* Sc₄Ba₃O₉ (space group R-3, no. 148), (0001) biaxial strain, ε = -1%: r2SCAN half-trace of the in-plane stress tensor (compression negative) -3.014 GPa
* Ru₂CoSb (space group Fm-3m, no. 225), +3% equibiaxial strain in (111), other strain components zero: r2SCAN+rVV10 half-trace of the in-plane stress tensor (compression negative) 13.63 GPa
* half-Heusler CuMgSb, (001) biaxial strain, ε = -1.5%: PBEsol+D3(BJ) (remark: doubtful) half-trace of the in-plane stress tensor (compression negative) -2.058 GPa
* Rh₇Ti (space group Fm-3m, no. 225), +2% equibiaxial strain in (110), other strain components zero: r2SCAN half-trace of the in-plane stress tensor (compression negative) 11.59 GPa
* KRuO3 (space group P21/c), +1% biaxial strain in the (001) plane, other dimensions held: r2SCAN half-trace of the in-plane stress tensor (compression negative) 0.602 GPa
* Sc₅Ge₃ (space group P6₃/mcm, no. 193), (0001) biaxial strain, ε = -3%: r2SCAN half-trace of the in-plane stress tensor (compression negative) -8.330 GPa
* BiZnPd₅ (space group P4/mmm, no. 123), (001) biaxial strain, ε = +3%: r2SCAN half-trace of the in-plane stress tensor (compression negative) 2.047 GPa
* PdCaBN (space group P4/nmm, no. 129), (110) biaxial strain, ε = +3%: rMS-RPBEl half-trace of the in-plane stress tensor (compression negative) 7.276 GPa
* Ba6SnO8 (space group Fm-3m), -1.5% biaxial strain in the (001) plane: r2SCAN half-trace of the in-plane stress tensor (compression negative) -2.410 GPa
* ordered HfS₀.₅Se₁.₅ (space group P3m1, no. 156), -3% equibiaxial strain in (0001), other strain components zero: r2SCAN+D3(BJ) half-trace of the in-plane stress tensor (compression negative) -5.498 GPa
* Ga₂Co₂Yb (space group I4/mmm, no. 139), (001) biaxial strain, ε = -2%: r2SCAN (remark: doubtful) half-trace of the in-plane stress tensor (compression negative) -2.229 GPa
* Zn2GaAl (space group C2/m), -2.4% biaxial strain in the (001) plane: HSE06 half-trace of the in-plane stress tensor (compression negative) -0.436 GPa
* Sb₂InSn (space group P4/mmm, no. 123), (001) biaxial strain, ε = -1%: PBEsol half-trace of the in-plane stress tensor (compression negative) -1.721 GPa
* sanmartinite (WZnO₄), +2% equibiaxial strain in (010), other strain components zero: PBEsol half-trace of the in-plane stress tensor (compression negative) 6.887 GPa
* Cu₂BaO₂ (space group I4₁/amd, no. 141), (110) biaxial strain, ε = -3%: r2SCAN half-trace of the in-plane stress tensor (compression negative) -3.338 GPa
* AlZnBa₂ (space group Imm2, no. 44), (100) biaxial strain, ε = -1.5%: optB88-vdW half-trace of the in-plane stress tensor (compression negative) -0.943 GPa